C7H15NO3 (P21) by r²SCAN+rVV10 => me* (DOS) 4.5 m₀, conduction band effective density of states Nc at 300 K 2.4e+20 per cm³, energy separation to the next conduction band 0.02 eV, effective hole mass for density of states calculations 34 m₀, 300 K effective density of valence-band states NV 4.9e+21 per cm³, VB1–VB2 splitting 0.00 eV
L21 YPd2In by r2SCAN meta-GGA => volume-specific absorption cross-section σ_abs/V of a small sphere in H₂O (400–700 nm) 32 μm²/μm³, volume-specific absorption cross-section σ_abs/V of a small sphere in H₂O (700–1350 nm) 3.4 μm²/μm³
Pt7 Rh4 Zr1 (P-1) by r2SCAN meta-GGA => N(EF) 1.23 per eV per atom
Ir3 Si2 (P-3m1) by r2SCAN meta-GGA => wavelength of the dip in reflectivity 740 nm, R_min at the reflectivity dip 38 %